Calculations on Lu2RuAl (P4/mmm, No. 123) with r²SCAN, quasi-harmonic to first order yield an α_c (300 K, r²SCAN) of 14.3 ppm/°C.
With r²SCAN, we obtain for the (21-30) surface of Sc2CoAl3 (P63/mmc) an electron work function of 3.76 eV.
Calculations on a (100)-oriented BaSrGaSbO6 surface (F-43m, No. 216) (against: water) with band alignment (HSE06, as a correction to r²SCAN+rVV10) (remark: from the mean of two faces 2.4 eV apart; about 1.9 eV less on a face of like energy) yield a CBM energy above the H⁺/H₂ level at pH 7 (HSE06) of 0.84 eV.
Calculations on ordered IrGe0.5Si0.5 (Pmn2_1, No. 31) with r²SCAN yield an elastic shear modulus of 73 GPa and a Young's modulus of 195 GPa.
With r²SCAN+rVV10, we obtain for LiBSe2 (P-4m2, No. 115) a ΔE_f of -0.54 eV atom⁻¹.
Calculations on K2Zn2ZrS5 (C2/m, No. 12) with HSE06 yield a calculated E_gap of 1.50 eV.
Calculations on the (001) surface of Rh2Ti3Cl18 (I4122) with r²SCAN (remark: on (001), with the saddle 0.39 eV below the gas) yield a r²SCAN barrier height E_b for dissociative chemisorption of gaseous H2 of 0 eV.
With r²SCAN, we obtain for KNbO3 (P-1) a calculated density of 3.69 g/cm³, an energy relative to competing phases of 39 meV per atom and an atomization energy per atom of 5.90 eV atom⁻¹. When KNbO3 (Amm2) is measured, the density is 4.59 g/cm³ (298 K).
Calculations on LiSr2TaO5 (Ima2, No. 46) with BEEF-vdW yield a cell volume per atom of 14.0 Å³ per atom.
Calculations on a (110)-oriented B2 HfNi surface (nonmagnetic calculation) with r²SCAN yield a surface energy of 1.72 J m⁻².
With the study of doping limits (r²SCAN+rVV10, against HSE06's band edges), we obtain for Ba2HfO4 (I4/mmm, No. 139) a p-type pinning level E_pin − E_VBM of 0.62 eV and a CBM energy minus n-type Fermi-level pinning energy of -0.39 eV.
With r²SCAN+rVV10, we obtain for a (010)-oriented Y3Si4 surface (Cmcm, No. 63) a surface energy of 1.17 J m⁻².